| crystal | case | functional | remark | solute segregation energy, referenced to a substitutional site in bulk WSi2 (negative values favour segregation) [eV] |
|---|---|---|---|---|
| S replacing Si at the (114)[1-10] STGB in C11b WSi2 | solute swapped for a Si atom 0.2 Å from the plane of the boundary, one per 0.82 nm² of boundary area | r2SCAN | not checked against measurements | -1.43 |